Calculated properties

crystal & space group & system & expt. & method & calculated electronic band gap [eV] \\
\hline
zinc blende GaAs & - & - & band gap 1.4 eV (cubic, 298 K) & PBE+D4 & 0.4 \\
trigonal Al$_{2}$NP & P3m1, No. 156 & (11$\bar{2}$0) surface plane, 3.5 Å film & - & HSE & 3.5 \\
rhombohedral TaSTe & R3m, No. 160 & two-dimensional (2D) nanosheet, 1 layer & - & rVV10 & 0.0 \\
orthorhombic Sb$_{2}$Se$_{3}$ & Pnma, No. 62 & two-dimensional (2D) nanosheet, 1 layer & bulk Sb2Se3 (Pnma): band gap 1.2 eV (300 K) & GGA-PBE & 0.9 \\